amorphous In-Zn-O with In:Zn = 1:1, H atom (neighbours Zn at 1.61 Å (which has 3 O), Zn at 1.66 Å (2 O); nearest O at 2.77 and 2.81 Å) at an O vacancy holding one H (charge 0; as H on metal; the missing O was bonded to 1 In and 2 Zn; nearest metals Zn at 1.8 Å, Zn at 1.9 Å, In at 2.7 Å, Zn at 3.2 Å and Zn at 3.7 Å) by LAK on r²SCAN geometries (remark: a learned potential made the glass; this form is never the stable one in HSE06) -> s-orbital spin population in the atom's PAW sphere 0.008 electrons